Computed values

## Al2SnO5 in No. 15
r2SCAN+rVV10 results
density: 5.39 g/cm³
energy relative to the most stable decomposition products: 31 meV/atom
cohesive energy per atom: 5.96 eV/atom

## Zn2TeS in P-4m2
r2SCAN+rVV10 results
density: 5.15 g/cm³
energy relative to the most stable decomposition products: 46 meV/atom
cohesive energy per atom: 2.94 eV/atom